Computed values

Calculations on BrCu2I (I-42d) with HSE06 yield a calculated minimum direct band gap of 2.47 eV, a calculated band gap with SOC of 2.32 eV and a calculated minimum direct band gap with spin-orbit coupling of 2.32 eV.
With r2SCAN+rVV10, we obtain for TlSe2F9 (P-1) a mean Tl Bader volume of 27.8 Å³, a mean Se Bader volume of 12.2 Å³ and a mean F Bader volume of 14.3 Å³.
Calculations on ClHgTe (C2/m) with r2SCAN+rVV10 yield an in-plane m_e* of 0.19 mₑ, a density-of-states mass of conduction electrons of 0.36 mₑ, an effective conduction band density of states (300 K) of 5.5e+18 cm^-3, a gap to the next-higher conduction band of 0.98 eV, a hole effective mass of 0.29 mₑ and a hole effective mass parallel to the layers of 0.22 mₑ.
Calculations on rubidium germanium chloride (RbGeCl3) (P21/m) with r2SCAN+rVV10 yield a formation enthalpy of -1.6 eV per atom.
With r2SCAN, we obtain for NiRh6Ga (C2/m) (remark: metallic, and in good metals electrons carry most of the heat) a bulk/shear modulus ratio of 2.23, a longitudinal sound velocity of 5.86 km s⁻¹, a sound velocity v_T (shear mode) of 3.10 km s⁻¹, an average acoustic velocity of 3.47 km s⁻¹, a Debye temperature T_D of 434 K and a lower limit of lattice thermal conductivity of 1.2 W/m-K.
With r2SCAN, we obtain for GePt4Sn (C2/c) an unscreened Drude plasma frequency ħω_p of 5.32 eV, a minimum unscreened plasma energy over polarizations of 4.72 eV, a lowest bulk plasmon energy of 17.31 eV, a −Re(ε)/Im(ε) at a wavelength of 633 nm of 0.20, a solar absorptance α_s (opaque) of 37 % and a light transmittance τ_v of a 10 nm layer of 22 %.
Calculations on Co3InSc4 (P4/mmm) with r2SCAN yield a minimum scandium–cobalt bond distance d_min of 2.68 Å and a minimum scandium–indium bond distance d_min of 3.12 Å.
With r2SCAN+rVV10, we obtain for Br6RbTa (F-43m) a formation enthalpy of -1.3 eV per atom.
With r2SCAN, we obtain for CaGe3Sr4 (I4/mcm) a V_zz(Sr) of 4.37 ×10²¹ V/m², an EFG asymmetry parameter η at the Sr site of 0.20, an unsigned quadrupole coupling constant (QCC) of Sr of 32.2 MHz, a max. NQR freq. (Sr) of 5.36 MHz, a V_zz(Ca) of 4.82 ×10²¹ V/m² and an EFG asymmetry parameter η at the Ca site of 0.00.
Calculations on Ti2Te2S (P21/m) with r2SCAN yield a d ln μ/d ln V of the magnetic moment μ of 2.96 and an incompressibility K of 45.2 GPa.
Calculations on Cl3RbZn (Cmc21) with r2SCAN+SOC yield a spin-splitting energy ΔE (VB) of 0.00 meV and a conduction band spin-splitting energy of 0.00 meV.
With r2SCAN, we obtain for RuZn11Zr (C2/m) a perceptual lightness L* of 79, a CIE 1976 a* coordinate of 1, a CIE b* of 2 and a C* (CIELAB color) of 3.
Calculations on Ge6Ta2Ti (C222) with r2SCAN yield an elastic constant C11 of 302 GPa, an elastic constant C12 of 57.9 GPa, an elastic constant C13 of 67.4 GPa, an elastic constant C22 of 296 GPa, an elastic constant C23 of 75.0 GPa and an elastic constant C33 of 385 GPa.
Calculations on Br6CeLa2 (C2/m) with HSE06 (remark: HSE06 closes the semilocal gap, though in our runs on magnetic salts it nearly always widened so narrow a gap, so its electrons may have settled in another state) yield a calculated energy band gap of 0.0 eV.
Calculations on Cu5PdZn2 (Pbam) with r2SCAN yield a V_zz(Pd) of -4.38 ×10²¹ V/m², an EFG asymmetry parameter η at the Pd site of 0.37, an unsigned quadrupole coupling constant (QCC) of Pd of 69.8 MHz, a max. NQR freq. (Pd) of 20.4 MHz, a V_zz(Zn) of 1.48 ×10²¹ V/m² and an EFG asymmetry parameter η at the Zn site of 0.08.
With r2SCAN, we obtain for Ra2AcRuO6 (R-3) an absolute local spin moment on Ru including SOC of 1.62 Bohr magnetons.
With r2SCAN, we obtain for EuIr2Si2 (I4/mmm) an occupation n_5d per Eu atom of 2.0, a mean energy of the filled europium 5d states measured from the Fermi level of -3.81 eV, an occupation n_4f per Eu atom of 6.7, a mean energy of the filled europium 4f states measured from the Fermi level of -0.43 eV, an occupation n_5d per Ir atom of 8.1 and a mean energy of the filled iridium 5d states measured from the Fermi level of -3.65 eV.
Calculations on double perovskite F6GaK2Na with r2SCAN shifted to the HSE06 gap yield a direct absorption onset at α = 10 μm⁻¹ of 9.45 eV, an α_direct at λ = 589 nm of 0.00 per μm and a limiting efficiency of a 0.5-micrometre-thick solar cell based on the direct absorption spectrum of 0.0 %.
With r2SCAN, we obtain for Al12Ru (Im-3) a plasma frequency of 5.27 eV, a square root of the mean-square Fermi velocity of 8.29 ×10⁵ m/s and an interconnect figure of merit ρλ of 16.2 ×10⁻¹⁶ Ω m².
Calculations on Ag4In2LaMg (R-3m) with r2SCAN yield an average net Bader charge per La atom of 1.52 e, an average net Bader charge per Mg atom of 1.56 e, an average net Bader charge per Ag atom of -0.78 e and an average net Bader charge per In atom of 0.02 e.
With r2SCAN, we obtain for Al3Ca4Sn (Pmm2) an average net Bader charge per Ca atom of 1.35 e, an average net Bader charge per Al atom of -1.08 e and an average net Bader charge per Sn atom of -2.14 e.
With r2SCAN+rVV10, we obtain for Ba5Bi2 (C2/c) an elastic constant C46 of 1.4 GPa.
Calculations on PdRhTe (P21/m) with r2SCAN yield a plasma frequency of 4.07 eV, a square root of the mean-square Fermi velocity of 4.31 ×10⁵ m/s, an interconnect figure of merit ρλ of 14.3 ×10⁻¹⁶ Ω m², a minimum unscreened plasma frequency of 3.06 eV, a maximum plasma energy ħω_p of 4.99 eV and a ρλ product along the best axis of 10.2 ×10⁻¹⁶ Ω m².
Calculations on Au2GeTe2 (P21/c) with r2SCAN+rVV10 yield a mean Au Bader volume of 26.1 Å³, a mean Ge Bader volume of 20.6 Å³ and a mean Te Bader volume of 35.3 Å³.